First-principles data

| Crystal | Space group | System | Method | Result |
|---|---|---|---|---|
| Sc2CO | R-3m | - | r²SCAN | density 4.09 g/cc; energy above the convex hull of competing phases 20 meV/atom; E$_{coh}$ per atom 6.75 eV/atom; electronic DOS g(E$_F$) 0.02 per eV per atom |
| Ag$_8$IIn$_8$Se$_8$Te$_7$ | C2 | - | HSEsol | calculated bandgap 0.00 eV |
| Na2AgIn3 | Pmm2 | - | r2SCAN+rVV10 | bulk modulus B$_0$ 38 GPa |
| LuMnSn2 | Pbam | (001) surface | r²SCAN | H$_2$O adsorption energy ΔE$_{ads}$ in the molecular state from r2SCAN -1.19 eV |
| C$_2$Hf$_3$Sb | P6$_3$/mmc | - | r²SCAN | V/N 15.7 Å^3/atom |
| Ca$_3$EuF$_{40}$Ti$_8$ | Cm | - | PBE0 | density 2.79 g/cc; energy above the convex hull of competing phases 26 meV/atom |
| CrPd$_5$PtTe$_2$ | I4mm | (001) face | r²SCAN | surface energy per unit area 0.43 J/m2 |
| HPrSn | Cmcm | neutral v$_\text{Pr}$ defect, Pr-rich | r²SCAN | energy of formation 2.93 eV |
| InN$_4$PZn$_2$ | I$\bar{4}$ | - | HSE06 with spin-orbit coupling where it matters, over all directions | electron effective mass 0.29 mₑ |
| MgO$_5$Zr$_2$ | Cmcm | neutral v$_\text{O}$ defect | r²SCAN | total magnetic moment difference (cell with one vacancy minus perfect cell) 0.00 Bohr magnetons |
| AgHgSe | C2/m | - | r2SCAN+rVV10 | magnetic moment per atom 0.00 μB per atom |
| Ge$_2$S$_6$Si | Ibam | - | HSE | calculated minimum direct energy gap 2.98 eV |
| AsCoSc$_4$ | P4/nbm | - | r²SCAN | density 4.35 g/cc; E$_{coh}$ per atom 4.50 eV/atom; electronic DOS g(E$_F$) 0.924 per eV per atom |
| Ag$_8$Bi$_7$Cl$_{40}$InK$_8$ | P$\bar{1}$ | (112) face | r²SCAN | surface energy per unit area 0.12 J/m2 |
| Fe$_2$O$_9$P$_2$Pb | Pmc2$_1$ | - | r2SCAN+U | calculated bandgap 1.92 eV |
| Ag$_2$HfS$_3$ | Cmce | - | r²SCAN | magnetic moment per atom 0.00 μB per atom |